Simulation summary

Compound; Symmetry; System; Theory; Remark; ΔE_sub [eV]
In3Mg3PdRh2; P-62m; substitutional Cu on the Rh site, 1 in 6; HSE06; -; 1.29
Ti2CN; P3m1; Sn substituting for Ti (site 1 of 6), 1 in 24; HSE06; -; 6.93
tetragonal strontium hafnate; -; substitutional Lu on the Hf site, 1 in 6; HSE06; -; 3.91
MoSe7TeW3; Pm; substitutional Cl on the Se site (site 5 of 7), 1 in 28; r²SCAN+D3(BJ); -; 1.10
In5GaP4Sb2; Cm; Mg substituting for In (site 2 of 5), 1 in 15; LDA; doubtful: it includes the strain energy of another functional's geometry; -0.10
BCNiTb; P4/nmm; substitutional Pd on the Ni site, 1 in 8; r2SCAN; doubtful: it includes the strain energy of another functional's geometry; -0.01
Ba3V2O8; R-3m; Al substituting for V, 1 in 4; r2SCAN; doubtful: two programs disagree under PBEsol; 4.88
HfInMn4; F-43m; substitutional Ti on the Hf site, 1 in 4; PBEsol; -; 0.01